Relaxed structures from a DFT study of the ligand transfer F* + Hhfac → hfac* + HF, which hands hfac to a top Li atom (originally bonded to 5 F) on LiF(100)

They can include metastable forms and reference structures, such as a clean host or a free molecule. Learned potentials proposed many of the starting structures, and made any amorphous part.

A slab (C5F81H2Li75O2), relaxed in r2SCAN+rVV10 with the first 60 atoms held:
165
Lattice="11.5842 0 0 -5.4514 10.2214 0 0 0 27.5" pbc="T T F"
F 0 0 6
F 2.726 0.682 6
F 5.452 1.363 6
F 8.177 2.044 6
F -0.681 2.726 6
F 2.045 3.407 6
F 4.77 4.088 6
F 7.496 4.77 6
F -1.363 5.451 6
F 1.363 6.133 6
F 4.089 6.814 6
F 6.814 7.496 6
F -2.044 8.177 6
F 0.682 8.859 6
F 3.407 9.54 6
Li 7.155 0.34 6.057
Li 9.881 1.022 6.057
Li 1.022 1.703 6.057
Li 3.748 2.385 6.057
Li 6.473 3.066 6.057
Li 9.199 3.748 6.058
Li 0.341 4.429 6.057
Li 3.066 5.111 6.057
Li 5.792 5.792 6.057
Li -3.066 6.473 6.057
Li -0.341 7.155 6.058
Li 2.385 7.836 6.057
Li 5.111 8.518 6.057
Li -3.748 9.199 6.057
Li -1.022 9.881 6.058
Li 0 0 7.998
F 7.155 0.341 8.009
Li 2.725 0.681 7.998
F 9.881 1.022 8.008
Li 5.451 1.363 7.999
F 1.023 1.704 8.008
Li 8.177 2.044 7.998
F 3.748 2.385 8.009
Li -0.682 2.725 7.998
F 6.474 3.067 8.008
Li 2.044 3.407 7.998
F 9.2 3.748 8.008
Li 4.77 4.088 7.998
F 0.341 4.429 8.008
Li 7.495 4.77 7.998
F 3.067 5.111 8.009
Li -1.363 5.451 7.998
F 5.793 5.792 8.008
Li 1.363 6.133 7.998
F -3.066 6.474 8.008
Li 4.088 6.814 7.998
F -0.34 7.155 8.008
Li 6.814 7.495 7.998
F 2.385 7.837 8.009
Li -2.045 8.177 7.998
F 5.111 8.518 8.008
Li 0.681 8.858 7.998
F -3.747 9.199 8.008
Li 3.407 9.54 7.998
F -1.022 9.881 8.008
F 0 0.001 9.993
Li 7.153 0.342 9.991
F 2.726 0.681 9.993
Li 9.881 1.023 9.993
F 5.451 1.363 9.992
Li 1.024 1.704 9.994
F 8.177 2.044 9.993
Li 3.749 2.386 9.995
F -0.681 2.724 9.992
Li 6.473 3.068 9.995
F 2.046 3.407 9.993
Li 9.199 3.748 9.994
F 4.771 4.09 9.995
Li 0.343 4.428 9.992
F 7.495 4.771 9.993
Li 3.068 5.109 9.996
F -1.362 5.451 9.99
Li 5.792 5.792 9.997
F 1.365 6.132 9.993
Li -3.067 6.473 9.992
F 4.089 6.814 9.995
Li -0.34 7.154 9.992
F 6.813 7.495 9.993
Li 2.385 7.836 9.994
F -2.045 8.177 9.992
Li 5.11 8.518 9.991
F 0.682 8.858 9.992
Li -3.747 9.199 9.994
F 3.406 9.541 9.992
Li -1.022 9.881 9.993
Li 0.005 0.005 11.983
F 7.153 0.342 11.976
Li 2.727 0.681 11.99
F 9.879 1.021 11.98
Li 5.45 1.365 11.99
F 1.023 1.7 11.982
Li 8.176 2.049 11.987
F 3.75 2.384 11.977
Li -0.678 2.725 11.99
F 6.476 3.066 11.979
Li 2.047 3.405 11.992
F 9.2 3.748 11.975
Li 4.773 4.094 11.998
F 0.342 4.425 11.971
Li 7.491 4.77 11.992
F 3.07 5.112 11.985
Li -1.359 5.447 11.981
F 5.791 5.797 11.99
Li 1.366 6.129 11.989
F -3.064 6.473 11.972
Li 4.088 6.806 11.99
F -0.342 7.155 11.974
Li 6.814 7.492 11.99
F 2.385 7.839 11.981
Li -2.044 8.178 11.985
F 5.105 8.522 11.97
Li 0.679 8.857 11.987
F -3.749 9.199 11.98
Li 3.397 9.545 11.981
F -1.02 9.878 11.977
Li 7.147 0.346 13.923
Li 9.867 1.044 13.934
Li 3.755 2.383 13.933
Li 6.474 3.071 13.937
Li 9.203 3.751 13.931
Li 0.343 4.427 13.925
Li -3.053 6.462 13.906
Li -0.341 7.149 13.926
Li 2.356 7.836 13.94
Li 5.091 8.536 13.872
Li -3.724 9.198 13.943
Li -1.023 9.879 13.932
F 2.734 0.675 13.975
F 5.454 1.361 13.989
Li 1.036 1.711 13.95
F 8.177 2.048 13.993
F -0.678 2.729 13.976
F 2.048 3.401 13.99
F 4.777 4.084 13.979
F 7.507 4.772 13.987
Li 3.064 5.09 13.958
F -1.362 5.449 13.984
Li 5.81 5.777 13.997
F 1.354 6.122 13.964
F 4.085 6.842 14.007
F 6.817 7.504 13.976
F -2.043 8.167 13.989
F 0.677 8.857 13.991
F 3.395 9.55 13.993
F 6.119 10.211 13.997
F 1.019 1.136 16.302
F 3.359 5.347 16.264
F 2.417 7.306 16.348
H 6.965 7.737 16.411
F 10.437 1.197 16.476
O 5.794 6.526 16.485
O -4.414 8.713 16.528
C 4.793 7.234 16.613
C 4.808 8.66 16.685
C 6.009 9.302 16.658
C 3.425 6.554 16.826
H 3.893 9.223 16.775
C -0.036 0.579 16.9
F 3.219 6.403 18.145
F 0.081 0.808 18.218

A slab (C5F81H2Li75O2), relaxed in r2SCAN+rVV10 with the first 60 atoms held:
165
Lattice="11.5842 0 0 -5.4514 10.2214 0 0 0 27.5" pbc="T T F"
F 0 0 6
F 2.726 0.682 6
F 5.452 1.363 6
F 8.177 2.044 6
F -0.681 2.726 6
F 2.045 3.407 6
F 4.77 4.088 6
F 7.496 4.77 6
F -1.363 5.451 6
F 1.363 6.133 6
F 4.089 6.814 6
F 6.814 7.496 6
F -2.044 8.177 6
F 0.682 8.859 6
F 3.407 9.54 6
Li 7.155 0.34 6.057
Li 9.881 1.022 6.057
Li 1.022 1.703 6.057
Li 3.748 2.385 6.057
Li 6.473 3.066 6.057
Li 9.199 3.748 6.058
Li 0.341 4.429 6.057
Li 3.066 5.111 6.057
Li 5.792 5.792 6.057
Li -3.066 6.473 6.057
Li -0.341 7.155 6.058
Li 2.385 7.836 6.057
Li 5.111 8.518 6.057
Li -3.748 9.199 6.057
Li -1.022 9.881 6.058
Li 0 0 7.998
F 7.155 0.341 8.009
Li 2.725 0.681 7.998
F 9.881 1.022 8.008
Li 5.451 1.363 7.999
F 1.023 1.704 8.008
Li 8.177 2.044 7.998
F 3.748 2.385 8.009
Li -0.682 2.725 7.998
F 6.474 3.067 8.008
Li 2.044 3.407 7.998
F 9.2 3.748 8.008
Li 4.77 4.088 7.998
F 0.341 4.429 8.008
Li 7.495 4.77 7.998
F 3.067 5.111 8.009
Li -1.363 5.451 7.998
F 5.793 5.792 8.008
Li 1.363 6.133 7.998
F -3.066 6.474 8.008
Li 4.088 6.814 7.998
F -0.34 7.155 8.008
Li 6.814 7.495 7.998
F 2.385 7.837 8.009
Li -2.045 8.177 7.998
F 5.111 8.518 8.008
Li 0.681 8.858 7.998
F -3.747 9.199 8.008
Li 3.407 9.54 7.998
F -1.022 9.881 8.008
F 0 -0.001 9.994
Li 7.156 0.34 9.993
F 2.726 0.681 9.993
Li 9.88 1.021 9.993
F 5.451 1.363 9.992
Li 1.022 1.704 9.993
F 8.177 2.045 9.992
Li 3.747 2.387 9.994
F -0.682 2.726 9.993
Li 6.473 3.067 9.991
F 2.044 3.408 9.993
Li 9.199 3.748 9.994
F 4.771 4.09 9.994
Li 0.342 4.428 9.994
F 7.496 4.771 9.994
Li 3.067 5.111 9.995
F -1.362 5.452 9.994
Li 5.792 5.792 9.997
F 1.363 6.132 9.995
Li -3.067 6.474 9.991
F 4.09 6.813 9.995
Li -0.339 7.155 9.993
F 6.814 7.496 9.995
Li 2.387 7.835 9.995
F -2.043 8.178 9.993
Li 5.11 8.517 9.995
F 0.681 8.858 9.993
Li -3.749 9.2 9.994
F 3.408 9.539 9.994
Li -1.022 9.882 9.99
F 7.153 0.34 11.977
Li 2.723 0.685 11.987
F 9.875 1.022 11.974
Li 5.449 1.361 11.983
F 1.023 1.705 11.975
Li 8.178 2.043 11.985
F 3.747 2.383 11.978
Li -0.683 2.725 11.988
F 6.472 3.063 11.974
Li 2.043 3.408 11.99
F 9.199 3.75 11.98
Li 4.77 4.094 11.992
F 0.338 4.43 11.982
Li 7.491 4.77 11.99
F 3.067 5.107 11.979
Li -1.357 5.447 11.983
F 5.797 5.792 11.991
Li 1.366 6.13 11.991
F -3.062 6.478 11.971
Li 4.095 6.81 11.999
F -0.341 7.156 11.982
Li 6.806 7.496 11.991
F 2.385 7.837 11.978
Li -2.04 8.187 11.981
F 5.113 8.515 11.984
Li 0.686 8.858 11.987
F -3.745 9.199 11.982
Li 3.408 9.537 11.99
F -1.021 9.882 11.976
Li 6.129 10.22 11.99
Li 7.157 0.337 13.93
Li 9.879 1.02 13.928
Li 1.015 1.705 13.928
Li 3.743 2.385 13.932
Li 6.462 3.052 13.907
Li 9.198 3.723 13.944
Li 0.349 4.418 13.949
Li 3.067 5.11 13.937
Li -3.049 6.492 13.872
Li -0.319 7.168 13.935
Li 2.39 7.831 13.933
Li -3.747 9.228 13.94
Li -1.018 9.888 13.922
F 11.575 0.008 13.965
F 2.725 0.685 13.993
F 5.45 1.359 13.988
F 8.168 2.043 13.99
F -0.687 2.721 13.974
F 2.042 3.404 13.991
F 4.771 4.076 13.989
F 7.504 4.766 13.977
F -1.373 5.465 13.999
Li 5.775 5.773 14.001
F 1.365 6.129 13.98
F 4.086 6.809 13.98
F 6.841 7.499 14.008
F -2.035 8.188 13.994
Li 5.093 8.522 13.957
F 0.684 8.859 13.994
F 3.403 9.54 13.989
F -0.23 4.431 16.309
F 5.341 8.221 16.268
H 7.735 4.616 16.402
F -4.284 9.164 16.354
O 8.711 4.412 16.521
O 6.521 5.786 16.48
F -0.171 6.597 16.477
C 7.229 6.787 16.612
C -2.287 5.573 16.657
C -2.93 6.773 16.686
H -2.367 7.688 16.781
C 6.549 8.154 16.83
C -0.789 5.487 16.903
F 6.399 8.355 18.149
F -0.563 5.375 18.222

A slab (C5F81H2Li75O2), relaxed in r2SCAN+rVV10 with the first 60 atoms held:
165
Lattice="11.5842 0 0 -5.4514 10.2214 0 0 0 27.5" pbc="T T F"
F 0 0 6
F 2.726 0.682 6
F 5.452 1.363 6
F 8.177 2.044 6
F -0.681 2.726 6
F 2.045 3.407 6
F 4.77 4.088 6
F 7.496 4.77 6
F -1.363 5.451 6
F 1.363 6.133 6
F 4.089 6.814 6
F 6.814 7.496 6
F -2.044 8.177 6
F 0.682 8.859 6
F 3.407 9.54 6
Li 7.155 0.34 6.057
Li 9.881 1.022 6.057
Li 1.022 1.703 6.057
Li 3.748 2.385 6.057
Li 6.473 3.066 6.057
Li 9.199 3.748 6.058
Li 0.341 4.429 6.057
Li 3.066 5.111 6.057
Li 5.792 5.792 6.057
Li -3.066 6.473 6.057
Li -0.341 7.155 6.058
Li 2.385 7.836 6.057
Li 5.111 8.518 6.057
Li -3.748 9.199 6.057
Li -1.022 9.881 6.058
Li 0 0 7.998
F 7.155 0.341 8.009
Li 2.725 0.681 7.998
F 9.881 1.022 8.008
Li 5.451 1.363 7.999
F 1.023 1.704 8.008
Li 8.177 2.044 7.998
F 3.748 2.385 8.009
Li -0.682 2.725 7.998
F 6.474 3.067 8.008
Li 2.044 3.407 7.998
F 9.2 3.748 8.008
Li 4.77 4.088 7.998
F 0.341 4.429 8.008
Li 7.495 4.77 7.998
F 3.067 5.111 8.009
Li -1.363 5.451 7.998
F 5.793 5.792 8.008
Li 1.363 6.133 7.998
F -3.066 6.474 8.008
Li 4.088 6.814 7.998
F -0.34 7.155 8.008
Li 6.814 7.495 7.998
F 2.385 7.837 8.009
Li -2.045 8.177 7.998
F 5.111 8.518 8.008
Li 0.681 8.858 7.998
F -3.747 9.199 8.008
Li 3.407 9.54 7.998
F -1.022 9.881 8.008
F 11.582 0.001 9.996
Li 7.158 0.339 9.993
F 2.723 0.682 9.991
Li 9.881 1.022 9.995
F 5.452 1.364 9.99
Li 1.021 1.703 9.993
F 8.178 2.045 9.994
Li 3.746 2.387 9.992
F -0.682 2.725 9.995
Li 6.473 3.069 9.992
F 2.043 3.408 9.993
Li 9.198 3.748 9.993
F 4.77 4.091 9.995
Li 0.341 4.429 9.992
F 7.495 4.771 9.995
Li 3.068 5.112 9.995
F -1.363 5.45 9.993
Li 5.792 5.794 9.998
F 1.365 6.132 9.994
Li -3.068 6.473 9.993
F 4.091 6.814 9.998
Li -0.338 7.155 9.991
F 6.813 7.494 9.996
Li 2.389 7.836 9.995
F -2.045 8.175 9.989
Li 5.112 8.517 9.998
F 0.685 8.858 9.991
Li -3.751 9.198 9.994
F 3.41 9.54 9.996
Li -1.023 9.879 9.987
F 7.162 0.341 11.978
Li 2.722 0.68 11.982
F 9.879 1.027 11.989
Li 5.447 1.353 11.97
F 1.019 1.705 11.98
Li 8.177 2.042 11.986
F 3.742 2.389 11.972
Li -0.681 2.725 11.99
F 6.472 3.068 11.975
Li 2.042 3.407 11.989
F 9.198 3.746 11.979
Li 4.768 4.097 11.992
F 0.341 4.428 11.98
Li 7.489 4.778 11.997
F 3.067 5.11 11.984
Li -1.36 5.453 11.982
F 5.792 5.791 11.996
Li 1.366 6.134 11.988
F -3.064 6.472 11.977
Li 4.095 6.814 12.001
F -0.335 7.152 11.971
Li 6.813 7.491 12.001
F 2.388 7.837 11.98
Li -2.042 8.18 11.976
F 5.114 8.519 11.988
Li 0.686 8.859 11.985
F -3.752 9.2 11.976
Li 3.409 9.541 11.996
F -1.023 9.878 11.958
Li 6.131 10.22 11.994
Li 7.145 0.328 13.948
Li 9.885 1.02 13.947
F 5.437 1.34 13.927
Li 1.02 1.704 13.934
Li 3.74 2.367 13.917
Li 6.446 3.028 13.892
Li 9.205 3.758 13.915
Li 0.34 4.433 13.931
Li 3.061 5.114 13.933
Li -3.04 6.495 13.927
Li -0.333 7.162 13.919
Li 2.39 7.838 13.936
F -2.028 8.192 13.949
Li 5.114 8.52 13.948
Li -3.743 9.203 13.928
Li -1.02 9.879 13.91
F 0.001 0.003 13.997
F 2.722 0.681 13.985
F 8.165 2.062 14.018
F -0.686 2.73 14
F 2.041 3.406 13.995
F 4.762 4.077 14.012
F 7.505 4.764 14
F -1.357 5.452 13.983
Li 5.786 5.809 14.012
F 1.363 6.132 13.992
F 4.084 6.818 13.992
F 6.832 7.497 14.004
F 0.686 8.854 13.987
F 3.41 9.545 13.993
H 5.74 3.861 16.195
F 7.308 0.632 16.339
O 6.063 2.902 16.276
F -2.651 6.819 16.289
O 6.039 5.414 16.428
F 9.211 1.61 16.725
C 7.274 2.965 16.762
C 7.192 5.343 16.867
C 7.908 1.606 17.025
C 7.907 4.13 17.08
F 7.141 7.708 17.132
C 7.937 6.652 17.185
H 8.912 4.128 17.475
F 7.793 1.311 18.332
F -3.085 6.597 18.403

A slab (C5F80HLi75O2), relaxed in r2SCAN+rVV10 with the first 60 atoms held:
163
Lattice="11.5842 0 0 -5.4514 10.2214 0 0 0 27.5" pbc="T T F"
F 0 0 6
F 2.726 0.682 6
F 5.452 1.363 6
F 8.177 2.044 6
F -0.681 2.726 6
F 2.045 3.407 6
F 4.77 4.088 6
F 7.496 4.77 6
F -1.363 5.451 6
F 1.363 6.133 6
F 4.089 6.814 6
F 6.814 7.496 6
F -2.044 8.177 6
F 0.682 8.859 6
F 3.407 9.54 6
Li 7.155 0.34 6.057
Li 9.881 1.022 6.057
Li 1.022 1.703 6.057
Li 3.748 2.385 6.057
Li 6.473 3.066 6.057
Li 9.199 3.748 6.058
Li 0.341 4.429 6.057
Li 3.066 5.111 6.057
Li 5.792 5.792 6.057
Li -3.066 6.473 6.057
Li -0.341 7.155 6.058
Li 2.385 7.836 6.057
Li 5.111 8.518 6.057
Li -3.748 9.199 6.057
Li -1.022 9.881 6.058
Li 0 0 7.998
F 7.155 0.341 8.009
Li 2.725 0.681 7.998
F 9.881 1.022 8.008
Li 5.451 1.363 7.999
F 1.023 1.704 8.008
Li 8.177 2.044 7.998
F 3.748 2.385 8.009
Li -0.682 2.725 7.998
F 6.474 3.067 8.008
Li 2.044 3.407 7.998
F 9.2 3.748 8.008
Li 4.77 4.088 7.998
F 0.341 4.429 8.008
Li 7.495 4.77 7.998
F 3.067 5.111 8.009
Li -1.363 5.451 7.998
F 5.793 5.792 8.008
Li 1.363 6.133 7.998
F -3.066 6.474 8.008
Li 4.088 6.814 7.998
F -0.34 7.155 8.008
Li 6.814 7.495 7.998
F 2.385 7.837 8.009
Li -2.045 8.177 7.998
F 5.111 8.518 8.008
Li 0.681 8.858 7.998
F -3.747 9.199 8.008
Li 3.407 9.54 7.998
F -1.022 9.881 8.008
Li 7.141 0.351 9.981
F 2.73 0.681 9.991
Li 9.892 1.036 9.986
F 5.459 1.36 9.998
Li 1.023 1.7 9.999
F 8.181 2.032 10.003
Li 3.744 2.391 9.992
F -0.691 2.718 10.001
Li 6.478 3.074 10.003
F 2.038 3.406 9.982
Li 9.192 3.752 10.006
F 4.772 4.087 9.989
Li 0.335 4.428 9.994
F 7.498 4.766 9.995
Li 3.067 5.104 9.991
F -1.362 5.45 9.995
Li 5.797 5.787 10.004
F 1.362 6.141 9.993
Li -3.064 6.47 10.004
F 4.086 6.825 9.994
Li -0.345 7.157 10
F 6.812 7.5 10
Li 2.375 7.822 9.982
F -2.038 8.178 9.997
Li 5.132 8.51 9.988
F 0.69 8.865 9.997
Li -3.745 9.201 10.004
F 3.408 9.543 9.962
Li -1.023 9.877 9.999
F 6.122 10.22 10.001
Li 3.42 9.532 11.806
F 7.189 0.32 12.018
Li 2.721 0.687 11.985
F 9.857 0.979 12.04
Li 5.428 1.384 11.973
F 1.019 1.715 11.968
Li 8.186 2.038 12.014
F 3.744 2.387 11.965
Li -0.679 2.733 11.994
F 6.474 3.052 11.988
Li 2.039 3.408 11.978
F 9.195 3.732 11.992
Li 4.776 4.112 11.999
F 0.332 4.434 11.966
Li 7.481 4.788 12.023
F 3.045 5.099 11.951
Li -1.376 5.452 12.002
F 5.795 5.789 11.968
Li 1.354 6.119 11.978
F -3.05 6.468 11.979
Li 4.099 6.797 11.977
F -0.324 7.167 11.992
Li 6.826 7.472 12.002
F 2.39 7.879 11.999
Li -2.046 8.172 12.003
F 5.069 8.544 12.029
Li 0.698 8.859 12.005
F -3.736 9.211 11.968
F -0.997 9.887 11.99
Li 6.13 10.215 12.033
F 3.993 6.797 13.85
Li 1.059 1.722 13.94
Li 3.732 2.4 13.933
Li 6.452 3.102 13.947
Li 0.334 4.428 13.94
Li 3.076 5.081 13.922
Li -0.373 7.133 13.95
F 6.887 7.522 13.914
Li -3.739 9.222 13.935
Li -1.058 9.893 13.944
F 0.038 0.067 13.97
Li 6.98 0.458 13.953
F 2.735 0.693 13.977
F 5.408 1.385 13.991
F 8.171 1.956 13.987
F -0.667 2.775 13.976
F 2.046 3.408 13.971
Li 9.193 3.78 13.958
F 4.753 4.074 13.974
F 7.497 4.734 13.999
F -1.373 5.459 13.987
F 1.319 6.098 13.988
Li -3.074 6.475 14.03
Li 2.316 7.648 13.991
F -1.992 8.208 13.986
F 0.819 8.896 14.031
Li 9.994 1.16 14.066
Li 5.202 8.278 14.05
Li 5.763 5.742 14.194
O 4.189 9.173 15.479
O 5.541 6.486 16.017
F 9.643 1.43 16.204
F -3.15 6.633 16.329
C 4.973 9.409 16.432
C 6.183 7.248 16.745
C 10.385 0.627 17
F 0.024 1.182 17.075
C 5.927 8.599 17.052
C 7.488 6.644 17.319
F 7.319 5.381 17.704
H 6.551 9.067 17.8
F 9.844 0.67 18.223
F -3.567 7.325 18.342

A slab (C5F81H2Li75O2), relaxed in r2SCAN+rVV10 with the first 60 atoms held:
165
Lattice="11.5842 0 0 -5.4514 10.2214 0 0 0 27.5" pbc="T T F"
F 0 0 6
F 2.726 0.682 6
F 5.452 1.363 6
F 8.177 2.044 6
F -0.681 2.726 6
F 2.045 3.407 6
F 4.77 4.088 6
F 7.496 4.77 6
F -1.363 5.451 6
F 1.363 6.133 6
F 4.089 6.814 6
F 6.814 7.496 6
F -2.044 8.177 6
F 0.682 8.859 6
F 3.407 9.54 6
Li 7.155 0.34 6.057
Li 9.881 1.022 6.057
Li 1.022 1.703 6.057
Li 3.748 2.385 6.057
Li 6.473 3.066 6.057
Li 9.199 3.748 6.058
Li 0.341 4.429 6.057
Li 3.066 5.111 6.057
Li 5.792 5.792 6.057
Li -3.066 6.473 6.057
Li -0.341 7.155 6.058
Li 2.385 7.836 6.057
Li 5.111 8.518 6.057
Li -3.748 9.199 6.057
Li -1.022 9.881 6.058
Li 0 0 7.998
F 7.155 0.341 8.009
Li 2.725 0.681 7.998
F 9.881 1.022 8.008
Li 5.451 1.363 7.999
F 1.023 1.704 8.008
Li 8.177 2.044 7.998
F 3.748 2.385 8.009
Li -0.682 2.725 7.998
F 6.474 3.067 8.008
Li 2.044 3.407 7.998
F 9.2 3.748 8.008
Li 4.77 4.088 7.998
F 0.341 4.429 8.008
Li 7.495 4.77 7.998
F 3.067 5.111 8.009
Li -1.363 5.451 7.998
F 5.793 5.792 8.008
Li 1.363 6.133 7.998
F -3.066 6.474 8.008
Li 4.088 6.814 7.998
F -0.34 7.155 8.008
Li 6.814 7.495 7.998
F 2.385 7.837 8.009
Li -2.045 8.177 7.998
F 5.111 8.518 8.008
Li 0.681 8.858 7.998
F -3.747 9.199 8.008
Li 3.407 9.54 7.998
F -1.022 9.881 8.008
F 0.001 -0.001 9.994
Li 7.156 0.34 9.993
F 2.726 0.682 9.994
Li 9.883 1.021 9.992
F 5.451 1.364 9.992
Li 1.023 1.702 9.994
F 8.178 2.044 9.992
Li 3.749 2.385 9.994
F -0.679 2.726 9.993
Li 6.474 3.067 9.992
F 2.044 3.407 9.993
Li 9.199 3.749 9.993
F 4.77 4.089 9.994
Li 0.34 4.429 9.993
F 7.495 4.771 9.994
Li 3.067 5.112 9.991
F -1.363 5.451 9.993
Li 5.792 5.793 9.997
F 1.361 6.134 9.993
Li -3.068 6.474 9.994
F 4.089 6.815 9.995
Li -0.343 7.156 9.991
F 6.813 7.494 9.995
Li 2.386 7.837 9.995
F -2.044 8.177 9.993
Li 5.112 8.517 9.996
F 0.682 8.858 9.993
Li -3.748 9.197 9.996
F 3.408 9.539 9.994
Li -1.023 9.881 9.993
F 7.154 0.342 11.974
Li 2.727 0.68 11.991
F 9.885 1.023 11.972
Li 5.451 1.362 11.985
F 1.026 1.705 11.983
Li 8.183 2.043 11.981
F 3.748 2.386 11.981
Li -0.679 2.723 11.988
F 6.476 3.065 11.973
Li 2.042 3.4 11.983
F 9.2 3.748 11.977
Li 4.774 4.092 11.991
F 0.341 4.431 11.981
Li 7.492 4.775 11.991
F 3.06 5.113 11.97
Li -1.367 5.45 11.988
F 5.788 5.791 11.99
Li 1.354 6.14 11.981
F -3.065 6.471 11.979
Li 4.096 6.819 11.992
F -0.343 7.156 11.977
Li 6.81 7.489 11.999
F 2.382 7.836 11.982
Li -2.047 8.178 11.989
F 5.111 8.514 11.986
Li 0.682 8.862 11.986
F -3.747 9.198 11.978
Li 3.412 9.54 11.99
F -1.019 9.88 11.977
Li -5.448 10.219 11.992
Li 7.161 0.344 13.927
Li 9.884 1.022 13.925
Li 3.761 2.363 13.944
Li 6.491 3.06 13.906
Li 9.199 3.744 13.931
Li 0.315 4.43 13.933
Li 3.04 5.119 13.871
Li -3.068 6.471 13.938
Li -0.348 7.16 13.923
Li 2.371 7.862 13.941
Li -3.743 9.194 13.934
Li -1.021 9.883 13.934
F 0.007 0 13.991
F 2.736 0.677 13.975
F 5.46 1.367 13.99
Li 1.022 1.689 13.951
F 8.18 2.044 13.986
F -0.681 2.721 13.979
F 2.048 3.423 13.998
F 4.764 4.083 13.978
F 7.499 4.759 13.99
F -1.365 5.45 13.994
Li 5.816 5.784 14.004
F 1.349 6.138 13.993
F 4.062 6.805 14.006
F 6.82 7.492 13.981
F -2.041 8.175 13.99
Li 5.126 8.53 13.959
F 0.681 8.863 13.993
F 3.413 9.553 13.964
F 1.539 1.966 16.307
F 2.855 8.055 16.338
F 5.027 8.159 16.262
H 4.635 3.849 16.403
O 3.874 3.205 16.526
F 0.456 3.842 16.49
O 5.146 5.456 16.477
C 4.047 6 16.607
C 2.806 3.947 16.659
C 2.8 5.31 16.682
H 1.87 5.847 16.777
C 3.995 7.526 16.821
C 1.53 3.159 16.907
F 4.025 7.778 18.139
F 1.392 2.945 18.225
